Calculated properties

α-cristobalite SiO2(101) with a single-silanol density of 4.9 nm⁻², band of the bend of OH bonded to Hf and Si (one mode per cell) at the reacting site after the step O-HfCl3* + H2Se → O-HfCl2(SeH)* + HCl (earlier: HfCl4 binds at O-H and loses Cl as HCl), cell area 1.6 nm² / HSE06-D3(BJ) (remark: such values missed their lab check in r2SCAN+rVV10; the product may have lower forms) / vibrational frequency in the harmonic approximation: 1107 cm^-1